| formula | symmetry | theory | remark | heat of formation [eV atom⁻¹] |
|---|---|---|---|---|
| rhombohedral RuCo | R$\bar{3}$m, no. 166 | DFT (PBEsol) | not the ground state | 0.2 |